Simulation summary

Within PBEsol on r²SCAN+rVV10 geometries, perovskite SrHfO3 with 1 Bi for Sr and 1 Na for Sr in 8 formula units (lowest arrangement found, stress-free, space group P1, pseudocubic axes a ≤ b ≤ c) (remark: not checked against measurements; functionals give different space groups) is found to have a ⟨Z*aa⟩ of Na of 1.27 e, a mean Na BEC along b of 1.16 e, a mean Born effective charge Z*cc of Na of 1.18 e, a ⟨Z*aa⟩ of Hf of 5.74 e, a mean Hf BEC along b of 5.65 e and a mean Born effective charge Z*cc of Hf of 5.62 e.